Computed values

Compound, Symmetry, System, Method, V/N [Å³ per atom]
ordered HgS0.5Te0.5, "R3m, rhombohedral", -0.75% uniaxial strain along [11-20], optB88-vdW, 32.2
PdNiAgIn2, "P3m1, trigonal", -0.75% biaxial strain in the (0001) plane, MACE-MPA-0 (machine-learned potential), 18.6